a-InGaZnO4 obtained at a quenching rate of 270 K ps⁻¹, O atom (bonded to 1 In, 1 Ga and 1 Zn; to 2 In, 1 Ga and 1 Zn without the defect; 2.63 Å from the defect) at an O vacancy (charge +2; the missing O was bonded to 1 In, 1 Ga and 2 Zn; nearest metals In at 2.4 Å, Zn at 2.4 Å, Ga at 2.6 Å, Zn at 3.0 Å and Zn at 3.2 Å) / r2SCAN meta-GGA (remark: such values missed their lab check; a learned potential made the glass) / ¹⁷O quadrupole coupling constant (C_Q) 4.90 MHz / electric field gradient asymmetry parameter 0.51